An O atom (bonded to 4 Zn at 1.90 to 2.05 Å) in amorphous InGaZnO_x (In/Ga/Zn molar ratio 5/1/6) (defect-free, quenched sample 6) was studied in HSE06 on r²SCAN geometries (remark: such values missed their lab check; a learned potential made the glass; the sign means little, as η is near 1), where its quadrupole coupling C_Q of ¹⁷O equals 3.14 MHz. An O atom (bonded to 2 In, 1 Ga and 1 Zn at 1.86 to 2.48 Å) in amorphous InGaZnO_x (In/Ga/Zn molar ratio 3/1/1) (defect-free, quenched sample 6) was studied in r2SCAN meta-GGA (remark: such values missed their lab check; a learned potential made the glass), where its quadrupole coupling C_Q of ¹⁷O equals -3.24 MHz and its field-gradient asymmetry η equals 0.31. An O atom (bonded to 1 In and 2 Ga; to 2 In and 2 Ga without the defect; 3.04 Å from the defect) at an O vacancy holding two H (charge 0; as two H on metals; the missing O was bonded to 3 In and 1 Zn; nearest metals In at 2.2 Å, Zn at 2.2 Å, In at 2.3 Å, In at 2.5 Å and Ga at 3.2 Å) in amorphous In-Ga-Zn oxide (In:Ga:Zn = 4:1:1) was studied in LAK on r²SCAN geometries (remark: such values missed their lab check; a learned potential made the glass), where its quadrupole coupling C_Q of ¹⁷O equals 4.81 MHz. Within r2SCAN meta-GGA, an O atom (bonded to 3 Ga and 1 Zn; 2.94 Å from the defect) at an O vacancy holding one H (charge -1; as H on metal; the missing O was bonded to 2 Ga and 1 Zn; nearest metals Ga at 1.5 Å, Ga at 1.5 Å, Zn at 2.1 Å, Zn at 3.5 Å and Zn at 3.6 Å) in amorphous InGaZnO_x (In/Ga/Zn molar ratio 1/4/1) (remark: such values missed their lab check; a learned potential made the glass; metals trap two of the electrons, and in HSE06 such forms are almost never as stable as charge +1) is found to have a quadrupole coupling C_Q of ¹⁷O of -2.30 MHz and a field-gradient asymmetry η of 0.49. An O atom (bonded to 1 Ga and 2 Zn at 1.88 to 2.05 Å) in a-GaZnO (Ga:Zn = 2:1) (defect-free, quenched sample 4) was studied in r2SCAN meta-GGA (remark: such values missed their lab check; a learned potential made the glass), where its quadrupole coupling C_Q of ¹⁷O equals -2.92 MHz and its field-gradient asymmetry η equals 0.51. An O atom (bonded to 2 Ga and 1 Zn; 3.18 Å from the defect) at an O vacancy (charge 0; the missing O was bonded to 1 Ga and 3 Zn; nearest metals Zn at 1.5 Å, Zn at 1.6 Å, Zn at 1.9 Å, Ga at 1.9 Å and Zn at 3.7 Å) in a-GaZnO (Ga:Zn = 1:1) was studied in r2SCAN meta-GGA (remark: such values missed their lab check; a learned potential made the glass), where its quadrupole coupling C_Q of ¹⁷O equals 6.11 MHz and its field-gradient asymmetry η equals 0.26. Within r2SCAN meta-GGA, an O atom (bonded to 3 Ga; 2.97 Å from the defect) at an O vacancy (charge +2; the missing O was bonded to 1 In and 2 Ga; nearest metals Ga at 2.1 Å, In at 2.3 Å, Ga at 3.1 Å, Ga at 3.5 Å and In at 3.6 Å) in a-InGaO (In:Ga = 1:5) (remark: such values missed their lab check; a learned potential made the glass) is found to have a quadrupole coupling C_Q of ¹⁷O of 6.33 MHz and a field-gradient asymmetry η of 0.07. Within r2SCAN meta-GGA, an O atom (bonded to 2 In and 2 Ga at 2.03 to 2.29 Å) in a-InGaO (In:Ga = 2:1) (defect-free, quenched sample 4) (remark: such values missed their lab check; a learned potential made the glass) is found to have a quadrupole coupling C_Q of ¹⁷O of 2.71 MHz and a field-gradient asymmetry η of 0.80. Within HSE06 on r²SCAN geometries, an O atom (bonded to 1 In and 2 Ga; 3.69 Å from the defect) at an O vacancy (charge 0; the missing O was bonded to 3 Ga; nearest metals Ga at 1.6 Å, Ga at 1.7 Å, Ga at 2.3 Å, Ga at 2.9 Å and Ga at 3.1 Å) in a-InGaO (In:Ga = 1:2) (remark: such values missed their lab check; a learned potential made the glass; the sign means little, as η is near 1) is found to have a quadrupole coupling C_Q of ¹⁷O of 4.84 MHz. Within HSE06 on r²SCAN geometries, an O atom (bonded to 1 In and 3 Zn; 3.18 Å from the defect) at interstitial H (charge -1; as a hydroxyl; nearest metals Zn at 2.3 Å, In at 2.5 Å, In at 2.7 Å, In at 2.8 Å and In at 2.9 Å) in a-InZnO (In:Zn = 2:1) (remark: such values missed their lab check; a learned potential made the glass; it may ionize in a larger cell; metals trap two of the electrons, and in HSE06 such forms are almost never as stable as charge +1) is found to have a quadrupole coupling C_Q of ¹⁷O of -2.53 MHz. An O atom (bonded to 2 Ga and 1 Zn; to 2 Ga and 2 Zn without the defect; 3.20 Å from the defect) at an O vacancy with one H 3.9 Å away (charge -1; as H on metal; the missing O was bonded to 1 Ga and 3 Zn; the metals nearest to the vacant site are Ga at 1.6 Å, Zn at 1.6 Å, Ga at 2.0 Å, Ga at 3.2 Å and Ga at 3.3 Å) in amorphous In-Ga-Zn oxide (In:Ga:Zn = 1:3:2) was studied in LAK on r²SCAN geometries (remark: such values missed their lab check; a learned potential made the glass; it may ionize in a larger cell; metals trap two of the electrons, and in HSE06 such forms are almost never as stable as charge +1), where its quadrupole coupling C_Q of ¹⁷O equals -3.54 MHz. Within HSE06 on r²SCAN geometries, an O atom (bonded to 1 In, 1 Ga and 2 Zn; 1.61 Å from the defect) at interstitial H (charge +1; as a hydroxyl; nearest metals Zn at 2.3 Å, Zn at 2.4 Å, Ga at 2.4 Å, Ga at 2.5 Å and In at 3.0 Å) in amorphous In-Ga-Zn oxide (In:Ga:Zn = 2:3:1) (remark: such values missed their lab check; a learned potential made the glass) is found to have a quadrupole coupling C_Q of ¹⁷O of 2.44 MHz. Within HSE06 on r²SCAN geometries, an O atom (bonded to 2 In and 2 Zn; 3.91 Å from the defect) at interstitial H (charge +1; as a hydroxyl; nearest metals Ga at 2.5 Å, In at 2.5 Å, Ga at 2.8 Å, Zn at 2.9 Å and In at 2.9 Å) in amorphous InGaZnO_x (In/Ga/Zn molar ratio 2/1/3) (remark: such values missed their lab check; a learned potential made the glass) is found to have a quadrupole coupling C_Q of ¹⁷O of 2.49 MHz. Within LAK on r²SCAN geometries, an O atom (bonded to 1 Ga and 2 Zn; 3.44 Å from the defect) at interstitial H (charge +1; as a hydroxyl; nearest metals Ga at 2.4 Å, Zn at 2.4 Å, Zn at 2.5 Å, Zn at 2.9 Å and Zn at 3.0 Å) in a-GaZnO (Ga:Zn = 1:2) (remark: such values missed their lab check; a learned potential made the glass; includes a lasting rearrangement of the glass) is found to have a quadrupole coupling C_Q of ¹⁷O of 4.79 MHz. An O atom (bonded to 2 In and 1 Ga at 1.82 to 2.18 Å) in amorphous InGaZnO_x (In/Ga/Zn molar ratio 3/2/1) (defect-free, quenched sample 8) was studied in r2SCAN meta-GGA (remark: such values missed their lab check; a learned potential made the glass), where its quadrupole coupling C_Q of ¹⁷O equals 5.22 MHz and its field-gradient asymmetry η equals 0.26. Within r2SCAN meta-GGA, an O atom (bonded to 4 In; 3.26 Å from the defect) at an O vacancy (charge 0; the missing O was bonded to 4 In; nearest metals In at 2.0 Å, In at 2.2 Å, In at 2.5 Å, In at 2.5 Å and In at 3.4 Å) in In2O3 with an amorphous structure (remark: such values missed their lab check; a learned potential made the glass; it may ionize in a larger cell) is found to have a quadrupole coupling C_Q of ¹⁷O of 2.13 MHz and a field-gradient asymmetry η of 0.31. An O atom (bonded to 2 Ga and 1 Zn; 3.50 Å from the defect) at an O vacancy holding two H (charge +2; as one H on metal and a hydroxyl; the missing O was bonded to 3 Ga; nearest metals Ga at 1.6 Å, Ga at 2.6 Å, Ga at 3.0 Å, Ga at 3.3 Å and Ga at 3.3 Å) in amorphous Ga-Zn oxide (Ga:Zn = 5:1) was studied in HSE06 on r²SCAN geometries (remark: such values missed their lab check; a learned potential made the glass), where its quadrupole coupling C_Q of ¹⁷O equals 4.16 MHz. An O atom (bonded to 3 Ga; 2.65 Å from the defect) at an O vacancy (charge +2; the missing O was bonded to 4 Ga; nearest metals Ga at 2.1 Å, Ga at 2.1 Å, Ga at 2.3 Å, Ga at 2.4 Å and Ga at 3.1 Å) in Ga2O3 with an amorphous structure was studied in HSE06 on r²SCAN geometries (remark: such values missed their lab check; a learned potential made the glass), where its quadrupole coupling C_Q of ¹⁷O equals 6.21 MHz. An O atom (bonded to 3 Ga at 1.89 to 1.98 Å) in a-InGaO (In:Ga = 1:1) (defect-free, quenched sample 7) was studied in r2SCAN meta-GGA (remark: such values missed their lab check; a learned potential made the glass), where its quadrupole coupling C_Q of ¹⁷O equals 6.02 MHz and its field-gradient asymmetry η equals 0.40. Within LAK on r²SCAN geometries, an O atom (bonded to 4 Zn; to 3 Zn without the defect; 2.62 Å from the defect) at an O vacancy with one H 2.2 Å away (charge -1; as H on metal; the missing O was bonded to 2 In and 1 Zn; the metals nearest to the vacant site are Zn at 1.7 Å, In at 1.7 Å, In at 1.9 Å, Zn at 3.1 Å and Zn at 3.5 Å) in a-InZnO (In:Zn = 1:1) (remark: such values missed their lab check; a learned potential made the glass; it may ionize in a larger cell; metals trap two of the electrons, and in HSE06 such forms are almost never as stable as charge +1) is found to have a quadrupole coupling C_Q of ¹⁷O of 3.36 MHz. An O atom (bonded to 2 In and 1 Ga; 3.48 Å from the defect) at an O vacancy with one H 4.1 Å away (charge -1; as H on metal; the missing O was bonded to 2 Ga and 1 Zn; the metals nearest to the vacant site are In at 2.0 Å, In at 2.1 Å, In at 2.4 Å, Ga at 2.8 Å and Ga at 3.5 Å) in InGaZnO4 with an amorphous structure was studied in r2SCAN meta-GGA (remark: such values missed their lab check; a learned potential made the glass; it may ionize in a larger cell; metals trap two of the electrons, and in HSE06 such forms are almost never as stable as charge +1), where its quadrupole coupling C_Q of ¹⁷O equals 4.98 MHz and its field-gradient asymmetry η equals 0.10. An O atom (bonded to 4 Zn; 3.67 Å from the defect) at interstitial H (charge -1; as H on metal; nearest metals Zn at 1.6 Å, Zn at 1.8 Å, Zn at 3.1 Å, Zn at 3.2 Å and Ga at 3.3 Å) in a-GaZnO (Ga:Zn = 1:5) was studied in HSE06 on r²SCAN geometries (remark: such values missed their lab check; a learned potential made the glass; usually not the lowest form at this charge), where its quadrupole coupling C_Q of ¹⁷O equals 2.11 MHz. Within LAK on r²SCAN geometries, an O atom (bonded to 3 In and 1 Ga; 3.32 Å from the defect) at interstitial H (charge -1; as H on metal; nearest metals Ga at 1.7 Å, In at 2.0 Å, Ga at 2.6 Å, In at 3.6 Å and Ga at 3.7 Å) in a-InGaO (In:Ga = 3:1) (remark: such values missed their lab check; a learned potential made the glass; usually not the lowest form at this charge) is found to have a quadrupole coupling C_Q of ¹⁷O of -2.64 MHz. Within LAK on r²SCAN geometries, an O atom (bonded to 1 In and 3 Zn; 3.42 Å from the defect) at an O vacancy holding one H (charge -1; as H on metal; the missing O was bonded to 1 In and 3 Zn; nearest metals In at 1.5 Å, Zn at 1.8 Å, Zn at 1.9 Å, Zn at 2.2 Å and In at 3.3 Å) in a-InZnO (In:Zn = 1:3) (remark: such values missed their lab check; a learned potential made the glass; it may ionize in a larger cell; metals trap two of the electrons, and in HSE06 such forms are almost never as stable as charge +1) is found to have a quadrupole coupling C_Q of ¹⁷O of 1.46 MHz. Within HSE06 on r²SCAN geometries, an O atom (bonded to 1 Ga and 2 Zn at 1.84 to 1.96 Å) in amorphous InGaZnO_x (In/Ga/Zn molar ratio 1/2/1) (defect-free, quenched sample 8) (remark: such values missed their lab check; a learned potential made the glass) is found to have a quadrupole coupling C_Q of ¹⁷O of 4.87 MHz. An O atom (bonded to 1 Ga and 3 Zn at 1.85 to 2.19 Å) in amorphous InGaZnO_x (In/Ga/Zn molar ratio 1/1/4) (defect-free, quenched sample 5) was studied in HSE06 on r²SCAN geometries (remark: such values missed their lab check; a learned potential made the glass), where its quadrupole coupling C_Q of ¹⁷O equals -3.05 MHz.